Simulation summary

Compound & Symmetry & Functional & Electronic density of states near the Fermi level (within about 0.2 eV) [states/eV per atom] & Unscreened plasma energy averaged over polarisation directions [eV] & Product of resistivity and electron mean free path, averaged over directions [10⁻¹⁶ Ω m²] \\
\hline
AgCuAl & Fmmm & r²SCAN & 0.304 & 7.178 & 9.993 \\